Formula & Symmetry & Case & Theory & Remark & Result \\
\hline
ZrO2 & P42/nmc & Se on O's site & r2SCAN & a lower state may be missing & number of unpaired electrons per defect of charge -3 1 \\
hexagonal BN & - & Ca_{B} & r2SCAN+rVV10 & the spin is unsure & number of unpaired electrons per defect of charge +1 2; number of unpaired electrons per defect of charge 0 1; number of unpaired electrons per defect of charge -1 0.0; Ca local moment for q = +1 (PAW sphere) 0.00 μ_B; Ca local moment for q = 0 (PAW sphere) 0.01 μ_B \\
tetragonal BaTiO3 & P4mm & Fe on Ba's site & r2SCAN & the perfect host is probably unstable at 0 K & number of unpaired electrons per defect of charge +2 4; number of unpaired electrons per defect of charge +1 3; number of unpaired electrons per defect of charge 0 4; Fe local moment for q = +2 (PAW sphere) 3.20 μ_B; Fe local moment for q = +1 (PAW sphere) 2.74 μ_B; Fe local moment for q = 0 (PAW sphere) 3.57 μ_B \\
diamond cubic Si & Fd-3m & Cd on Si's site & r2SCAN & the spin is unsure & number of unpaired electrons per defect of charge -1 1; number of unpaired electrons per defect of charge -2 0.0; Cd local moment for q = -1 (PAW sphere) 0.07 μ_B \\
ferroelectric LiTaO3 & R3c, no. 161 & F_{i} & r2SCAN & the spin is unsure; a lower state may be missing & number of unpaired electrons per defect of charge -1 0.0 \\
cubic Al1 Sb1 & F-43m, no. 216 & P_{i} & r2SCAN+rVV10 & the spin is unsure; a lower state may be missing & number of unpaired electrons per defect of charge +1 0.0; number of unpaired electrons per defect of charge 0 1; number of unpaired electrons per defect of charge -1 0.0; P local moment for q = 0 (PAW sphere) 0.08 μ_B \\
ferroelectric orthorhombic HfO2 & - & Li_{Hf} & r2SCAN & the spin is unsure & number of unpaired electrons per defect of charge 0 1; number of unpaired electrons per defect of charge -1 0.0; number of unpaired electrons per defect of charge -3 0.0; Li local moment for q = 0 (PAW sphere) 0.00 μ_B \\
rutile TiO2 & P42/mnm & interstitial As & r2SCAN & a lower state may be missing & number of unpaired electrons per defect of charge +5 0.0; number of unpaired electrons per defect of charge +3 0.0; number of unpaired electrons per defect of charge +1 0.0; number of unpaired electrons per defect of charge 0 1 \\
zinc-blende GaSb & F-43m, no. 216 & Fe_{Ga} & r2SCAN+rVV10 & - & number of unpaired electrons per defect of charge -1 4; Fe local moment for q = -1 (PAW sphere) 3.20 μ_B \\
3C-SiC & - & Nb_{Si} & r2SCAN & - & number of unpaired electrons per defect of charge +1 0.0; number of unpaired electrons per defect of charge 0 1 \\
orthorhombic N2 O1 Si2 & Cmc21, no. 36 & As_{i} & r2SCAN & the spin is unsure; a lower state may be missing & number of unpaired electrons per defect of charge +3 0.0; number of unpaired electrons per defect of charge +2 1; number of unpaired electrons per defect of charge +1 0.0; number of unpaired electrons per defect of charge 0 1; number of unpaired electrons per defect of charge -1 0.0; number of unpaired electrons per defect of charge -3 0.0 \\
beta-Si3N4 & P63/m & Mg on Si's site & r2SCAN & the spin is unsure & number of unpaired electrons per defect of charge 0 2; number of unpaired electrons per defect of charge -1 1; number of unpaired electrons per defect of charge -2 0.0; Mg local moment for q = -1 (PAW sphere) 0.00 μ_B \\